Computed values

VTl3SeS3 (R3m, no. 160) | vdW-DF2 | theoretical band gap: 1.57 eV
Cd2Si2Bi3Sb (C2) | SevenNet-l3i5 (machine-learned potential) (remark: without LO-TO splitting) | highest zone-center phonon frequency: 280 cm-1
barium zinc oxysulfide (BaZnOS) (P63mc, no. 186) | DFT (r2SCAN) | density: 4.849 g/cm³ | mean distance to the nearest neighbour: 2.186 Å | lattice constant a: 4.057 Å | lattice constant c: 12.05 Å | mean distance from the Zn site to its first shell of neighbours: 1.885 Å
Cs2ZnSnTe4 (cesium zinc tin telluride) (I-42m, no. 121) | r²SCAN+SOC | formation energy: -0.80 eV/atom
BaScGa (P4/nmm) | hybrid DFT (HSE06) | bulk modulus: 34 GPa
Tl3CuSb2Te2 (P-4m2, no. 115) | DFT (PBEsol) | bulk modulus: 40 GPa
Hf5ZrO6 (hafnium zirconium oxide) (P-6, no. 174), +1.5% shear strain between [1-100] and [0001] | HISS | energy relative to the unstrained cell: 1.379 meV/atom | shear stress: 2.375 GPa
BeHgMgTe3 (beryllium mercury magnesium telluride) (Imm2, no. 44) | revPBE0 | theoretical band gap: 2.47 eV
SnHgCu2Se3Te (Cm, no. 8) | DFT (LDA) | density of states within about 0.2 eV of the Fermi level: 0.080 states/eV per atom
BaSr2Ca2O5 (barium strontium calcium oxide) (C2/m, no. 12) | DFT (LDA) | volume: 15.8 Å³/atom
BaRa3Pd2O6 (barium radium palladium oxide) (C2, no. 5) | DFT (r2SCAN) (remark: doubtful: the cell and its end members may not have kept one structure) | energy of mixing from Ra2PdO3 and Ba2PdO3 in the Immm structure: 2.486 meV/atom
Co2Pt2IrAl (P4mm) | DFT (r2SCAN) | formation energy: -0.24 eV/atom
ZnPb5Se6 (zinc lead selenide) (C2/m, no. 12) | DFT (r2SCAN) | formation energy: -0.62 eV/atom
Ba2Al3GaO8 (P1) | DFT (r2SCAN) | mean distance from Ga to its 4 nearest neighbours: 1.832 Å
intermetallic MnFe2Ga3 (Cmmm, no. 65) | PBEsol+SOC | density of states within about 0.4 eV of the Fermi level: 0.649 states/eV per atom | largest spin moment on one atom: 2.769 μB | largest orbital moment on one atom, in size: 0.065 μB
CsAgTe (cesium silver telluride) (P-6m2, no. 187) | PET-OMAD-S (machine-learned potential) | formation energy: -0.61 eV/atom
Nb2CrMn (Fm-3m), -2% uniaxial strain along [001] | hybrid DFT (HSE06) | theoretical band gap: 0.00 eV
ZnGa2Se3Te (P1) | WC (remark: doubtful: it includes the strain energy of another functional's geometry) | formation energy: -0.52 eV/atom
Ti6SeO5 (P-62m, no. 189) | DFT (PBEsol) | lowest optical phonon at the zone centre (negative if imaginary): 172.4 cm⁻¹
Ag2SnPbBr6 (Cm) | DFT (PBEsol) | lowest optical phonon at the zone centre (negative if imaginary): 12.33 cm⁻¹ | mean electronic relative permittivity: 4.745 | long-wavelength refractive index (mean over directions): 2.178
Sn2Be2P3As (C2, no. 5) | DFT (PBEsol) | mean electron effective mass: 0.31 m_e
CdInPSe (R3m) | DFT (PBEsol) | volume: 26.7 Å³/atom
SnHf2S5Se (P3m1, no. 156) | HLE16 | hole mass (harmonic mean over directions): 0.408 m_e
Ba2AuTlO4 (barium gold thallium oxide) (P4/mmm, no. 123) | rMGGAC | median energy of the optical transitions: 6.405 eV